compound & symmetry & case & theory & remark & result \\
\hline
BiSbTe$_3$ & R3m, no. 160 & +3% shear strain between [11-20] and [1-100] & PBE+D3(BJ) & doubtful: the gap is so narrow that the bands may be crossed or inverted & theoretical smallest direct gap 0.038 eV \\
TaVS$_5$ & I4mm, no. 107 & - & PBEsol & - & lattice constant a 6.250 Å; lattice constant c 11.08 Å; density 3.010 g/cm³; mean distance to the nearest neighbour 2.210 Å; shortest distance from V to its first shell of neighbours 2.161 Å; longest distance from V to its first shell of neighbours 2.226 Å \\